{"compound": "Pt12Ni3Cu", "space_group": "#123", "system": "Ag(Pt) defect (site 3 of 5), 8.33% Ag", "method": "LDA (VWN)", "N(E) within ~0.4 eV of E_F [states/eV per atom]": 1.327, "electron spin polarization in an energy window around E_F [%]": -16.67, "largest single-site spin moment (m_max) [Bohr magnetons]": 0.546}
{"compound": "Ti3IrRh2", "space_group": "#123", "system": "Mn(Ti) defect (next to 4 Ir, 4 Rh and 4 Ti), 1 in 12", "method": "DFT (r2SCAN)", "remark": "doubtful", "total magnetic moment per cell [Bohr magnetons]": 2.486}
{"compound": "NbVSn2S6Se2", "space_group": "#8", "method": "PBEsol+DMFT", "maximum dynamically screened moment of a d shell in the paramagnetic state [Bohr magnetons]": 1.859, "largest unscreened (instantaneous) d-shell local moment [Bohr magnetons]": 2.305}
{"compound": "Sr2CdO3", "space_group": "#44", "system": "Zn(Cd) defect, 1 in 5", "method": "hybrid DFT (HSE06)", "computed maximum gap around the Fermi energy [eV]": 2.889, "computed energy gap between occupied and unoccupied states [eV]": 2.889}
{"compound": "SrPd2ZnGa", "space_group": "I-4m2", "system": "neutral Ga interstitial, 25-atom cell", "method": "DFT (r2SCAN)", "maximum host-atom displacement [Å]": 2.590}
{"compound": "Pt2Cu5Zn", "space_group": "Pbam", "method": "DFT (r2SCAN)", "N(E) within ~0.4 eV of E_F [states/eV per atom]": 0.239}
{"compound": "ordered MgSe0.5Te0.5(11-20) slab", "space_group": "#166", "system": "12.1 Å film", "method": "TASK", "electron affinity (EA) [eV]": 2.3}
{"compound": "MoPd2(110) slab", "space_group": "#63", "system": "8.3 Å film", "method": "DFT (r2SCAN)", "surface energy γ [J/m²]": 2.8}
{"compound": "ZrAgInSn", "space_group": "#47", "method": "r2SCAN+rVV10", "N(E) within ~0.4 eV of E_F [states/eV per atom]": 0.355, "E_mix (ref. ZrAgIn2 and ZrAgSn2, both P4/mmm) [meV atom⁻¹]": -22.19}
{"compound": "AgAlTe2", "space_group": "#122", "system": "Ru(Ag) defect, 10% Ru", "method": "WC", "total magnetic moment per cell [Bohr magnetons]": 3, "largest single-site spin moment (m_max) [Bohr magnetons]": 1.746}
{"compound": "SrMgPt2Sn(100) slab", "space_group": "#119", "system": "4.3 Å film", "method": "hybrid DFT (HSE06)", "remark": "doubtful", "N(E) within ~0.2 eV of E_F [states/eV per atom]": 0.583}
{"compound": "SrMn2C2(100) slab", "space_group": "#139", "system": "7.1 Å film", "method": "optB88-vdW", "remark": "doubtful: it includes the strain energy of another functional's geometry", "surface energy γ [J/m²]": 2.0}
{"compound": "MnAg2Au6Cu2", "space_group": "#12", "method": "HISS", "total magnetic moment per atom [μB/atom]": 0.4}
{"compound": "TaV5W4", "space_group": "#123", "method": "hybrid DFT (HSE06)", "computed band-gap energy [eV]": 0.0}
{"compound": "In4NAs3", "space_group": "Amm2", "system": "neutral In vacancy (next to 2 N), 32-atom cell", "method": "DFT (r2SCAN)", "maximum host-atom displacement [Å]": 0.643}
{"compound": "Pd3In(311) slab", "space_group": "#221", "system": "6.0 Å film", "method": "DFT (r2SCAN)", "electron work function [eV]": 4.5}